First-principles data

## Si, complex formed by substitutional In and substitutional Zn, total magnetic moment 1 μB for q = 0 and 0 μB for q = -1
DD-r2SCAN results
remark: depends on the cell's size; such values missed their lab check
emission width at 0 K (electron capture at charge 0): 0.08 eV
emission width at 0 K (hole capture at charge -1): 0.05 eV